Computed values

EAM (force field) predicts that FeNi3 (R-3m) (+1% uniaxial deformation along [11-20]) has a strain energy per atom of 0.559 meV per atom and a tension-positive uniaxial stress of 1.600 GPa.
PBE predicts that Zn2SSe (P3m1) ((0001) plane strained biaxially by +2%, remaining dimensions unchanged) has a strain energy per atom of 6.940 meV per atom and an average of the two in-plane principal stresses (tension taken as positive) of 2.786 GPa.
PET-OMat-S+D3(BJ) (machine-learned potential) predicts that HfZrSe4 (I-4m2) (+3% uniaxial strain along [001], other dimensions held) has a strain energy per atom of 2.917 meV per atom and a tension-positive uniaxial stress of 1.238 GPa.
PBEsol predicts that a sheet of HfPtSe3Te (+1.6% biaxial strain in its plane) has a strain energy per atom of 3.953 meV per atom and an average in-plane stress σ2D (+ tensile, − compressive) of 1.096 N/m.
LDA predicts that SnGe7Si4 (P3m1) ((0001) biaxial strain, ε = +1%) has a strain energy per atom of 2.398 meV per atom and an average of the two in-plane principal stresses (tension taken as positive) of 1.786 GPa.
PBEsol predicts that Si6Ge5C (Cm) (+1.8% [001]/[010] shear strain) has a strain energy per atom of 1.315 meV per atom and a shearing stress (τ) of 1.226 GPa.
PBEsol predicts that tetragonal PbTiO3 (P4mm) (-3.6% biaxial strain in the (001) plane) has a strain energy per atom of 9.749 meV per atom and an average of the two in-plane principal stresses (tension taken as positive) of -3.953 GPa.
r2SCAN+D3(BJ) gives MoSeS (P-3m1) (uniaxially strained by -1.5% along [11-20], zero transverse strain) a strain energy per atom of 3.135 meV per atom and a tension-positive uniaxial stress of -3.347 GPa.